α-cristobalite SiO2(101) with 4.9 Q3 silanols (single Si-OH) per nm², reaction O-SiMe3* + SiCl4 → O-SiCl3* + SiMe3Cl (inhibitor's displacement; following O-H* + SiMe3(NMe2) → O-SiMe3* + HNMe2; the grafted Si is bonded to one O of the surface), lateral cell area of 1.63 nm² by ωB97M-V//r2SCAN+rVV10 (remark: not checked against measurements) => energy barrier measured from the adsorbed state 2.74 eV, apparent activation energy (TS relative to the separated reactants) 2.25 eV, reverse reaction barrier relative to the adsorbed product state 2.91 eV, energetic span δE, max(Ej − Ei) with state j after state i, desorption included 2.74 eV
hydrogen-terminated Si(001)-2×1 surface with SB steps in the rebonded configuration, reaction H* + H* → H2(g) (recombinative desorption) at two neighbouring rebonded atoms at a step's foot (Si-H and Si-H), lateral cell area of 4.73 nm² by RPBE//r2SCAN+rVV10 (remark: r2SCAN+rVV10 missed its lab check on barriers) => activation energy barrier (Ea) 2.14 eV, reverse reaction barrier relative to the adsorbed product state 0.01 eV, energetic span δE, max(Ej − Ei) with state j after state i, desorption included 2.14 eV